Computed values

Q: What does PBEsol give for trigonal Be2CdMgSe4 (P3m1)?
A: The elastic-constant Debye temperature T_D is 242.8 K.

Q: What does PBEsol give for orthorhombic Ga6Nb5 (Cmmm)?
A: The N(E) within ~0.4 eV of E_F is 0.412 states/eV per atom.